Ni8Si2P in No. 71 / DFT (r2SCAN) / cell volume per atom: 10.8 Å3/atom